First-principles data

formula	space group	system	method	remark	result
CuAl2	I4/mcm	randomly placed S atoms on Al sites, 11.9 per 100 lattice sites, or 18% of the Al sites	DFT (PBEsol)	the lattice partly rebuilt itself on relaxing	typical S–S NN distance 3.30 Å; typical nearest-neighbor distance from S to Cu 2.38 Å; typical nearest-neighbor distance from S to Al 2.38 Å; typical Cu–Cu NN distance 2.45 Å; typical nearest-neighbor distance from Cu to Al 2.48 Å; typical Al–Al NN distance 2.73 Å
cubic nickel monoaluminide (NiAl)	#221	S randomly substituted for Al, 24% of Al sites, equivalent to 11.8 per 100 total lattice sites	DFT (PBEsol)	the lattice partly rebuilt itself on relaxing; not fully relaxed	typical S–S NN distance 3.16 Å; typical nearest-neighbor distance from S to Al 2.51 Å; typical nearest-neighbor distance from S to Ni 2.20 Å; typical Al–Al NN distance 2.76 Å; typical nearest-neighbor distance from Al to Ni 2.41 Å; typical Ni–Ni NN distance 2.66 Å